1. beryllium diffusion along the Σ5 (310)[001] symmetric tilt grain boundary in fcc rhodium: r2SCAN meta-GGA (remark: this method missed its lab check) migration barrier of the pair of substitutional Be and a vacancy on Rh sites (along [001]) 0.83 eV, migration barrier of the pair of substitutional Be and a vacancy on Rh sites (along [1-30]) 1.02 eV, migration barrier of the Be interstitial or interstitialcy (along [001]) 1.50 eV, migration barrier of the Be interstitial or interstitialcy (along [1-30]) 1.56 eV